At the HSE06@PBE level, a (010)-oriented surface of Ga2Al3P2As3 [Cm, monoclinic] (4.0 Å film) shows a calculated smallest direct gap of 2.780 eV. At the r2SCAN level, K2PtC2 [P-3m1, trigonal] shows a calculated smallest direct gap of 1.100 eV.